DFT results

| Formula | Symmetry | Method | Result |
|---|---|---|---|
| triclinic BaRuO4F | P-1 | r2SCAN shifted to the HSE06 gap | static refractive index n(0) 2.04; high-frequency relative permittivity 4.17; RI at 589 nm 2.07; long-wavelength birefringence 0.129; birefringence Δn at 589 nm 0.367; photon energy hν at the 1 per micron onset of direct absorption 1.87 eV |
| monoclinic Li3HfV2Se6 (lithium hafnium vanadium selenide) | C2/m | r2SCAN shifted to the HSE06 gap | static refractive index n(0) 2.90; RI at 589 nm 2.83; long-wavelength birefringence 0.686; birefringence Δn at 589 nm 0.495; photon energy hν at the 1 per micron onset of direct absorption 1.21 eV |
| orthorhombic Tl2CrCl3F | Cmmm | r2SCAN+U+rVV10 shifted to the HSE06 gap | static refractive index n(0) 2.06; high-frequency relative permittivity 4.26; RI at 589 nm 2.14; long-wavelength birefringence 0.065; birefringence Δn at 589 nm 0.085; photon energy hν at the 1 per micron onset of direct absorption 2.98 eV |
| triclinic FrCuMnF6 (francium copper manganese fluoride) | P-1 | r2SCAN+U shifted to the HSE06 gap | static refractive index n(0) 1.60; high-frequency relative permittivity 2.57; RI at 589 nm 1.64; long-wavelength birefringence 0.034; birefringence Δn at 589 nm 0.037; Abbe coefficient 23 |
| CsTlSe4 | Cm | r2SCAN+rVV10 shifted to the HSE06 gap | static refractive index n(0) 5.05; RI at 589 nm 2.83 |
| trigonal CeMoF6 (cerium molybdenum fluoride) | P312 | r2SCAN+U shifted to the HSE06 gap | static refractive index n(0) 1.50; high-frequency relative permittivity 2.24; RI at 589 nm 1.51; long-wavelength birefringence 0.024; birefringence Δn at 589 nm 0.025; Abbe coefficient 80 |
| monoclinic Rb8I4Br3 | C2/m | r2SCAN+rVV10 shifted to the HSE06 gap | static refractive index n(0) 1.88; high-frequency relative permittivity 3.53; RI at 589 nm 1.45; long-wavelength birefringence 0.047; birefringence Δn at 589 nm 0.201; photon energy hν at the 1 per micron onset of direct absorption 0.82 eV |
| monoclinic Rb2CePuSe4 (rubidium cerium plutonium selenide) | P2/m | r2SCAN+rVV10 shifted to the HSE06 gap | static refractive index n(0) 2.14; high-frequency relative permittivity 4.59; RI at 589 nm 2.26; long-wavelength birefringence 0.162; birefringence Δn at 589 nm 0.245; photon energy hν at the 1 per micron onset of direct absorption 2.24 eV |